At the DFT-HSE06 level, O-site S in baddeleyite-type HfO₂ (charge -1, spin 1/2, on the O site with 3 Hf at a mean 2.08 Å, about C1 symmetry, nucleus: Hf with 7 O at 2.05 to 2.24 Å, 3.31 Å from the atom with the most spin) (remark: hardly checked against measurements for such a metal; the orbital term is left out, and may be large; the isotropic part lacks core polarization) shows a ¹⁷⁷Hf isotropic hyperfine parameter a_iso of 9.14 MHz and a ¹⁷⁷Hf anisotropic hyperfine parameter b (A∥ = a + 2b) of -0.59 MHz.